formula  space group  method  remark  highest zone-center phonon frequency [cm-1]
Zn5HgO6  C2/m  SevenNet-l3i5 (machine-learned potential)  without LO-TO splitting  462
Nb5W3  P4/mmm  PBEsol  without LO-TO splitting  253
HgHfI6  R-3  SevenNet-0+D3(BJ) (machine-learned potential)  without LO-TO splitting  134
BaAuSi2Ge  I4mm  SevenNet-0 (machine-learned potential)  without LO-TO splitting  254